Calculated properties

Q: What does r2SCAN meta-GGA give for the (100) face of Ti4O (space group Pmmm) (Ti6O2 termination above Ti6O)?
A: The work function Φ is 4.0 eV.

Q: What does r2SCAN+U give for a disordered solid solution of BaMoxZr1−xO3 (x = 0.5) (space group P4/mmm)?
A: The E_mix is -7.4 meV/atom, the alloy interaction parameter is -0.148 eV per shared site, the total spin moment per atom is 0.00 μB per atom, the ρ is 6.50 g/cm^3 and the unit-cell volume increase over the Vegard value is 0.3 %.

Q: What does r2SCAN meta-GGA give for the (110) face of MgHgSi2As4 (space group I-4) (As termination above MgSi, from the bulk band edges)?
A: The ionization potential is 5.1 eV.

Q: What does r2SCAN meta-GGA give for the (0001) face of TiCuSn (space group P63mc) (Ti termination above Cu)?
A: The work function Φ is 3.3 eV.

Task: estimate the r2SCAN meta-GGA result for the (001) surface of YNiGa2 (space group Cmcm) (ending in Ga over YNi).
Answer: average surface stress (fxx + fyy)/2 (positive in tension) 1.4 N/m

Q: What does HSE06 hybrid DFT give for interstitial H in Ag2CdGeTe2Se2 (space group C2)?
A: The (0/+) level relative to the valence band maximum is 0.79 eV and the (0/+) level's depth below the conduction band minimum is 0.01 eV.

Task: estimate the r2SCAN with HSE06 band edges result for Ti on Zr's site in HfZrO4 (space group Cmmm).
Answer: no. of unpaired e⁻ (charge +2) 0.00, no. of unpaired e⁻ (charge +1) 1, no. of unpaired e⁻ (charge 0) 0.00, no. of unpaired e⁻ (charge -1) 1 and no. of unpaired e⁻ (charge -2) 2

Q: What does HSE06 hybrid DFT give for the (310) face of K3O(NO2) (space group I4cm) (O termination above half a layer of N and K, from the bulk band edges)?
A: The ionization potential is 3.2 eV.

Task: estimate the r2SCAN with HSE06 band edges result for La_{Sr} in SrBi6O4(PO4)4 (space group P-1).
Answer: (0/+) level relative to the valence band maximum 3.99 eV and (0/+) level's depth below the conduction band minimum 0.94 eV

Q: What does r2SCAN meta-GGA give for the (101) surface of Sc2HfAlC (space group P4/mmm) (ending in ScAlC over ScHf)?
A: The work function Φ is 3.6 eV.

Q: What does r2SCAN with HSE06 band edges give for N_{i} in Na2Li(NH2)3 (space group P42/m) (in equilibrium with the competing phases the host would decompose into)?
A: The defect formation energy at mid-gap is 2.43 eV.

Task: estimate the r2SCAN+rVV10 with HSE06 band edges result for As on Te's site in Al2Te5 (space group C2/m) (site 4i at 0.41 0 0.12).
Answer: (-/0) level relative to the valence band maximum 0.04 eV and (-/0) level's depth below the conduction band minimum 1.38 eV